## rhombohedral Rh3In2S2 (R-3m)
DFT (r2SCAN) results
ρ(300 K): 58.4 micro-ohm cm

## orthorhombic KBa3Ge4 (Pmm2)
DFT-PBEsol results
ρ(300 K): 107.7 micro-ohm cm

## tetragonal SrIrGe3 (I4mm)
DFT (r2SCAN) results
ρ(300 K): 28.2 micro-ohm cm

## cubic NiPdBe2 (Fm-3m)
DFT (r2SCAN) results
ρ(300 K): 9.2 micro-ohm cm

## hexagonal PtTl (P6/mmm)
DFT-PBEsol results
ρ(300 K): 13.1 micro-ohm cm

## tetragonal Li2NiSn2 (I41/amd)
DFT (r2SCAN) results
ρ(300 K): 12.8 micro-ohm cm

## rhombohedral LiPtH2 (R-3m)
DFT (r2SCAN) results
ρ(300 K): 4.5 micro-ohm cm

## hexagonal Zr5Si3O (P63/mcm)
DFT (r2SCAN) results
ρ(300 K): 52.6 micro-ohm cm

## SrPdSi (P213)
DFT-PBEsol results
ρ(300 K): 31.4 micro-ohm cm

## anti-NiAs-type RhB
DFT-PBEsol results
ρ(300 K): 7.5 micro-ohm cm

## CaPdBi (F-43m)
DFT-PBEsol results
ρ(300 K): 28.6 micro-ohm cm

## tetragonal ZrSnPo (P4/nmm)
DFT (r2SCAN) results
ρ(300 K): 37.5 micro-ohm cm

## orthorhombic RhHgCd (Pmmm)
DFT-PBEsol results
ρ(300 K): 5.5 micro-ohm cm

## Li3Au (Fm-3m)
DFT-PBEsol results
ρ(300 K): 23.1 micro-ohm cm

## tetragonal CaPd2B2C (I4/mmm)
DFT (r2SCAN) results
ρ(300 K): 26.1 micro-ohm cm

## cubic Hf3TaC4 (Pm-3m)
DFT-PBEsol results
ρ(300 K): 13.6 micro-ohm cm

## hexagonal Hf3HgB4 (P-6m2)
DFT (r2SCAN) results
ρ(300 K): 10.2 micro-ohm cm

## tetragonal Ni3Al4 (P4/mmm)
DFT-PBEsol results
ρ(300 K): 7.2 micro-ohm cm

## MgZnSn (F-43m)
DFT (r2SCAN) results
ρ(300 K): 14.8 micro-ohm cm

## cubic Zr3InB (Pm-3m)
DFT-PBEsol results
ρ(300 K): 68.0 micro-ohm cm

## tetragonal PrPd5Cu2 (I4/mmm)
DFT (r2SCAN) results
ρ(300 K): 11.8 micro-ohm cm

## tetragonal Ba2Hg (I4/mmm)
DFT (r2SCAN) results
ρ(300 K): 39.2 micro-ohm cm

## hexagonal RaGa2 (P6/mmm)
DFT (r2SCAN) results
ρ(300 K): 100.2 micro-ohm cm

## tetragonal CaPdH2 (P4/mmm)
DFT-PBEsol results
ρ(300 K): 7.6 micro-ohm cm

## tetragonal Pd2CuZn (P4/mmm)
DFT (r2SCAN) results
ρ(300 K): 3.0 micro-ohm cm

## hexagonal LaCl (P63/mmc)
DFT (r2SCAN) results
ρ(300 K): 19.6 micro-ohm cm

## tetragonal Yb2SnGe2 (P4/mbm)
DFT (r2SCAN) results
ρ(300 K): 41.1 micro-ohm cm

## trigonal La2MgSi2Te2 (P-3m1)
DFT (r2SCAN) results
ρ(300 K): 40.2 micro-ohm cm

## hexagonal Nb2BAs (P63/mmc)
DFT-PBEsol results
ρ(300 K): 26.1 micro-ohm cm

## trigonal La2AsI2 (P-3m1)
DFT-PBEsol results
ρ(300 K): 43.5 micro-ohm cm

## tetragonal YTcSi (P4/nmm)
DFT-PBEsol results
ρ(300 K): 54.3 micro-ohm cm

## tetragonal SrPt3P (P4mm)
DFT-PBEsol results
ρ(300 K): 33.2 micro-ohm cm